DFT results

When Al<sub>3</sub>Ir<sub>2</sub>Y<sub>2</sub> in C2/m is calculated with r2SCAN meta-GGA, the free-carrier plasma energy without interband screening is 3.91 eV, the smallest principal Drude plasma energy ħω_p is 3.20 eV, the energy of the lowest plasmon mode is 16.23 eV, the localized surface plasmon resonance quality factor −ε<sub>1</sub>/ε<sub>2</sub> at 633 nm is 0.10, the α<sub>s</sub> (opaque sample) is 46 % and the visible light transmittance of a 10 nm film is 35 %.
We ran r2SCAN meta-GGA on Zn<sub>3</sub>Pt<sub>4</sub>MgBa<sub>2</sub> in P-4m2 and found that its free-carrier plasma energy without interband screening is 3.74 eV, its smallest principal Drude plasma energy ħω_p is 3.13 eV, its energy of the lowest plasmon mode is 11.19 eV, its localized surface plasmon resonance quality factor −ε<sub>1</sub>/ε<sub>2</sub> at 633 nm is 0.33, its α<sub>s</sub> (opaque sample) is 41 % and its visible light transmittance of a 10 nm film is 36 %.